formula, symmetry, system, theory, remark, result
monoclinic ZrO2, P21/c, "Ga on Zr's site next to La on Zr's site, charge -2", DFT-r2SCAN, such values missed their lab check, "initial-state O 1s BE shift vs. pristine bulk (one atom, 4.3 Å from defect center) -0.55 eV"
sapphire (alumina), -, "Y–Cl defect pair (Y_{Al}–Cl_{O}), charge +1", DFT-r2SCAN, such values missed their lab check, "initial-state ΔEB(O 1s), defective minus perfect crystal, for a single atom 3.4 Å from the defect centre (lower signed value of 2 site types there) 0.38 eV; O 1s BE shift vs. defect-free bulk in the initial-state approximation (single atom 3.4 Å from the defect centre, higher-valued of 2 environments at this distance) 0.67 eV; initial-state O 1s BE shift vs. pristine bulk (one atom, 3.5 Å from defect center) 0.36 eV; initial-state O 1s BE shift vs. pristine bulk (one atom, 3.7 Å from defect center) 0.44 eV; initial-state O 1s BE shift vs. pristine bulk (one atom, 3.8 Å from defect center) 0.62 eV; initial-state O 1s BE shift vs. pristine bulk (one atom, 3.9 Å from defect center) 0.59 eV"
hexagonal La2O3, P-3m1, "Al on La's site next to Zr on La's site, charge +1", DFT-r2SCAN, such values missed their lab check, "initial-state O 1s BE shift vs. pristine bulk (one atom, 0.9 Å from defect center) 0.42 eV; initial-state O 1s BE shift vs. pristine bulk (one atom, 2.1 Å from defect center) -0.10 eV; initial-state contribution to the O 1s XPS binding-energy shift from the pristine crystal, averaged over 2 atoms 2.6 Å from the defect centre 0.36 eV; initial-state contribution to the O 1s XPS binding-energy shift from the pristine crystal, averaged over 2 atoms 2.9 Å from the defect centre 0.22 eV; initial-state contribution to the O 1s XPS binding-energy shift from the pristine crystal, averaged over 2 atoms 3.0 Å from the defect centre 0.41 eV; initial-state O 1s BE shift vs. pristine bulk (one atom, 3.8 Å from defect center) 0.54 eV"
cubic yttrium oxide, Ia-3, "H–Zr defect pair (H_{i}–Zr_{Y}), charge 0, on the Y site with 6 O at 2.28 Å", DFT-r2SCAN, such values missed their lab check, "initial-state O 1s BE shift vs. pristine bulk (one atom, 0.9 Å from defect center) 0.28 eV; initial-state O 1s BE shift vs. pristine bulk (one atom, 2.4 Å from defect center) 0.36 eV; initial-state chemical shift of the oxygen 1s binding energy, referenced to the perfect host, for the atom with the 3rd highest value among 3 distinct kinds located 2.8 Å from the centre of the defect -0.11 eV; initial-state O 1s core-level binding energy shift relative to the pristine crystal for an atom 2.8 Å from the defect center (2nd highest value among 3 inequivalent site types at that distance) -0.03 eV; oxygen 1s initial-state core-level shift (CLS) in binding energy with respect to the pristine crystal, for the one atom with the highest value among 3 inequivalent types 2.8 Å from the center of the defect 0.38 eV; initial-state O 1s BE shift vs. pristine bulk (one atom, 3.3 Å from defect center) 0.37 eV"
bixbyite scandium oxide, -, "vacancy–F defect pair (V_{Sc}–F_{O}), charge -2, on the Sc site with 6 O at 2.12 Å", DFT-r2SCAN, such values missed their lab check, "initial-state O 1s BE shift vs. pristine bulk (one atom, 3.5 Å from defect center) -1.15 eV"
tetragonal strontium titanate, I4/mcm, "vacancy–La defect pair (V_{Ti}–La_{Sr}), charge -3", DFT-r2SCAN, such values missed their lab check, "initial-state O 1s BE shift vs. pristine bulk (one atom, 3.5 Å from defect center) -0.03 eV; initial-state O 1s BE shift vs. pristine bulk (one atom, 3.6 Å from defect center) -0.10 eV; initial-state contribution to the O 1s XPS binding-energy shift from the pristine crystal, averaged over 2 atoms 4.4 Å from the defect centre 0.03 eV; initial-state O 1s BE shift vs. pristine bulk (one atom, 4.5 Å from defect center) -0.01 eV"
m-hafnium oxide, -, "S–Lu defect pair (S_{O}–Lu_{Hf}), charge +1, on the O site with 3 Hf at 2.04 to 2.14 Å", DFT-r2SCAN, such values missed their lab check, "initial-state O 1s BE shift vs. pristine bulk (one atom, 1.8 Å from defect center) 2.24 eV; initial-state ΔEB(O 1s), defective minus perfect crystal, for a single atom 2.3 Å from the defect centre (lower signed value of 2 site types there) 0.12 eV; O 1s BE shift vs. defect-free bulk in the initial-state approximation (single atom 2.3 Å from the defect centre, higher-valued of 2 environments at this distance) 0.21 eV; initial-state O 1s BE shift vs. pristine bulk (one atom, 2.9 Å from defect center) 0.20 eV; initial-state chemical shift of the oxygen 1s binding energy, referenced to the perfect host, for the atom with the 3rd highest value among 3 distinct kinds located 3.2 Å from the centre of the defect 0.01 eV; initial-state O 1s core-level binding energy shift relative to the pristine crystal for an atom 3.2 Å from the defect center (2nd highest value among 3 inequivalent site types at that distance) 0.18 eV"
hafnium silicate (HfSiO4), I41/amd, "Si–Si defect pair (Si_{Hf}–Si_{Hf}), charge -2", DFT-r2SCAN, such values missed their lab check, "initial-state O 1s BE shift vs. pristine bulk (one atom, 1.4 Å from defect center) -0.79 eV; initial-state O 1s BE shift vs. pristine bulk (one atom, 1.5 Å from defect center) -0.66 eV; initial-state O 1s BE shift vs. pristine bulk (one atom, 2.3 Å from defect center) -0.50 eV; initial-state O 1s BE shift vs. pristine bulk (one atom, 2.4 Å from defect center) 0.15 eV; initial-state O 1s BE shift vs. pristine bulk (one atom, 2.8 Å from defect center) 0.55 eV; initial-state O 1s BE shift vs. pristine bulk (one atom, 3.0 Å from defect center) -1.91 eV"
β-Ga2O3, C2/m, "N on O's site next to S on O's site, charge +1, on the O site with 3 Ga at 1.84 to 1.94 Å", DFT-r2SCAN, such values missed their lab check, "mean O 1s BE shift vs. defect-free bulk in the initial-state approximation (2 atoms 2.7 Å from the defect centre, lower-valued of 2 groups at this distance) 0.20 eV; O 1s BE(defective) − BE(pristine), initial state only, 2-atom mean for the higher-valued of 2 kinds of site at 2.7 Å from the defect centre 0.30 eV; initial-state contribution to the O 1s XPS binding-energy shift from the pristine crystal, averaged over 2 atoms 3.3 Å from the defect centre 0.26 eV; initial-state contribution to the O 1s XPS binding-energy shift from the pristine crystal, averaged over 2 atoms 3.6 Å from the defect centre 0.36 eV; initial-state contribution to the O 1s XPS binding-energy shift from the pristine crystal, averaged over 2 atoms 4.0 Å from the defect centre 0.53 eV"
HZO (HfZrO4), Pc, "W–La defect pair (W_{Hf}–La_{Hf}), polar orthorhombic phase, Hf and Zr in alternate (001) planes, charge +1", DFT-r2SCAN, such values missed their lab check, "initial-state O 1s BE shift vs. pristine bulk (one atom, 1.0 Å from defect center) 1.59 eV; initial-state O 1s BE shift vs. pristine bulk (one atom, 2.2 Å from defect center) -0.03 eV; initial-state chemical shift of the oxygen 1s binding energy, referenced to the perfect host, for the atom with the 3rd highest value among 3 distinct kinds located 2.5 Å from the centre of the defect -0.17 eV; initial-state O 1s core-level binding energy shift relative to the pristine crystal for an atom 2.5 Å from the defect center (2nd highest value among 3 inequivalent site types at that distance) 0.85 eV; oxygen 1s initial-state core-level shift (CLS) in binding energy with respect to the pristine crystal, for the one atom with the highest value among 3 inequivalent types 2.5 Å from the center of the defect 0.91 eV; initial-state O 1s BE shift vs. pristine bulk (one atom, 2.6 Å from defect center) 0.30 eV"
rhombohedral LaAlO3, R-3c, "N on O's site next to a vacancy of O, charge +1", DFT-r2SCAN, such values missed their lab check, "initial-state O 1s BE shift vs. pristine bulk (one atom, 3.3 Å from defect center) 0.38 eV; initial-state O 1s BE shift vs. pristine bulk (one atom, 3.5 Å from defect center) 0.42 eV; initial-state O 1s BE shift vs. pristine bulk (one atom, 3.8 Å from defect center) 0.35 eV; initial-state O 1s BE shift vs. pristine bulk (one atom, 4.9 Å from defect center) 0.46 eV"
zircon (ZrSiO4), -, "H–La defect pair (H_{i}–La_{Zr}), charge 0", DFT-r2SCAN, such values missed their lab check, "initial-state O 1s BE shift vs. pristine bulk (one atom, 3.1 Å from defect center) -0.44 eV; initial-state O 1s BE shift vs. pristine bulk (one atom, 3.2 Å from defect center) 0.16 eV; initial-state O 1s BE shift vs. pristine bulk (one atom, 3.3 Å from defect center) -0.32 eV; initial-state O 1s BE shift vs. pristine bulk (one atom, 3.4 Å from defect center) -0.48 eV; initial-state O 1s BE shift vs. pristine bulk (one atom, 3.6 Å from defect center) 0.05 eV; initial-state O 1s BE shift vs. pristine bulk (one atom, 3.8 Å from defect center) -0.32 eV"